Computed values

PBEsol gives La4Cu3Ge (Pmm2) (+2.4% biaxial strain in the (001) plane) an electronic density of states near the Fermi level (within about 0.2 eV) of 1.108 states/eV per atom, a total energy per atom referenced to zero strain of 2.463 meV atom⁻¹ and a mean in-plane stress (negative in compression) of 0.631 GPa. PBEsol gives SnGe4 (Imma) (-1.2% biaxial strain in the (100) plane) an electronic density of states near the Fermi level (within about 0.2 eV) of 0.056 states/eV per atom, a total energy per atom referenced to zero strain of 2.678 meV atom⁻¹ and a mean in-plane stress (negative in compression) of -1.441 GPa. MACE-MPA-0 (machine-learned potential) gives Hf2Nb5 (R-3m) a lowest zone-center optical phonon frequency (negative if imaginary) of 53.22 cm^-1. MGGAC predicts that NiAuTe (F4̄3m, no. 216) has an electronic density of states near the Fermi level (within about 0.2 eV) of 0.510 states/eV per atom and a mean carrier speed at the Fermi energy of 6.132 10⁵ m/s. PET-OMat-S (machine-learned potential) predicts that LaNi₂Ga (R3̄m, no. 166) has a volume of 18.3 Å³/atom. r2SCAN predicts that PbSnSe2 (P4/mmm) (+1.6% biaxial strain in the (001) plane) has an ε⊥ (normal to the (001) plane) of -0.331 %. HISS predicts that MgZn₄Se₂Te₃ (I4̄m2, no. 119) has a volume of 26.8 Å³/atom. r2SCAN gives Ba₄SrAu₂S₇O (Cm, no. 8) ((100) plane strained biaxially by +3%, remaining dimensions unchanged) a total energy per atom referenced to zero strain of 11.07 meV atom⁻¹ and a mean in-plane stress (negative in compression) of 2.032 GPa.